Crystal & Case & Theory & Remark & Result \\
\hline
gaseous InEt2Cl & name: chlorodiethylindium & binary-encounter-Bethe (BEB) theory on G0W0 levels//ωB97X-D3(BJ) & not checked against measurements & peak position of the electron-impact ionization cross section 71 eV \\
reactant complex of the gas-phase silylation Ru(CH2CHCH2)2(cod) + Si2H6 → Ru(CH2CHCH2)(SiH3)(cod) + SiH3CH2CHCH2 & singlet; cod: 1,5-cyclooctadiene & PBE0-D3(BJ)//ωB97X-D3(BJ) & not checked against measurements & H_rel (298 K, separated reactants as zero) 42.2 kJ mol⁻¹ \\